## Ho3PrS6 (P2_1/m), V_S, Wyckoff 2e, x = 0.48, y = 0.25, z = 0.11
r²SCAN with HSE06 band edges results
remark: further charges may be stable; 4f levels left out
(2+/+) double donor level above the valence band: 1.63 eV
(2+/+) double donor level below the conduction band: 0.16 eV
(+/0) donor level above the valence band: 1.75 eV
(+/0) donor level below the conduction band: 0.04 eV

## AuGdSn(10-10) (P6_3mc), top layer a half layer of Gd, then AuSn
r2SCAN meta-GGA results
E_vac − EF: 2.64 eV

## Al2MgPd3(100) (P4/mmm), top layer a half layer of Pd, then MgAl2
r2SCAN meta-GGA results
E_vac − EF: 4.32 eV

## MnNb3S6(10-10) (P6_322), top layer MnNb2S4, then MnNb2S4
r2SCAN meta-GGA results
E_vac − EF: 4.28 eV